Q: What does PET-OMat-S (machine-learned potential) give for δ-WN in P-6m2?
A: The lowest zone-center optical phonon frequency (negative if imaginary) is 324.7 cm^-1.